Computed values

When a surface Ni atom (bonded to H and 5 Si, and to Si of the adsorbate; 0.2 Å above the adsorbate-free surface's top heavy atom) beside intact adsorbed trisilylamine on bare (010) surface of NiSi (space group Pnma, b < a and b < c) (coverage 0.89 × 10¹⁴ cm⁻²) is calculated with PBEsol ΔSCF on r²SCAN+rVV10 geometries (remark: its lab check passed, but had no case like this; the thin slab distorts; the surface is metastable, as it has a lower form; partly dissociated, with a bond stretched by over 18%; at best metastable, as a reacted form is lower), the EB(Ni 2p3/2) − EB(substrate Ni 2p3/2) is -0.51 eV.